The (331) surface plane of Li5IrPd4In6 [No. 216] was studied in DFT-r2SCAN (remark: on the Li3In side of (331), C next to Ir and Li, H to Ir), where its r2SCAN E_act for surface dissociation of CH4 (gas-phase initial state) equals 0.68 eV, its r²SCAN barrier height ΔE‡ for dissociating adsorbed CH4 equals 0.90 eV, its transition-state (TS) energy for CH4 splitting at the r2SCAN level equals 0.68 eV and its dissociative chemisorption energy of CH4 with fragments on neighbouring sites at the r²SCAN level equals -0.20 eV.

Within DFT-r2SCAN, the (001) surface plane of Sr2IrVO6 [No. 87] (remark: on (001), C next to Sr, H to O and Sr) is found to have a r2SCAN E_act for surface dissociation of CH4 (gas-phase initial state) of 0.50 eV, a r²SCAN barrier height ΔE‡ for dissociating adsorbed CH4 of 0.78 eV and a transition-state (TS) energy for CH4 splitting at the r2SCAN level of 0.50 eV.

Within DFT-r2SCAN, the (100) surface plane of Ca5N3 [No. 12] (remark: on (100), C next to Ca, H to Ca and N) is found to have a r2SCAN E_act for surface dissociation of CH4 (gas-phase initial state) of 0.39 eV, a r²SCAN barrier height ΔE‡ for dissociating adsorbed CH4 of 0.46 eV and a transition-state (TS) energy for CH4 splitting at the r2SCAN level of 0.39 eV.

The (10-11) surface of MoGa3Al [R-3m] was studied in DFT-r2SCAN (remark: on (10−11), next to Mo), where its r2SCAN E_act for surface dissociation of CH4 (gas-phase initial state) equals 1.06 eV and its transition-state (TS) energy for CH4 splitting at the r2SCAN level equals 1.06 eV.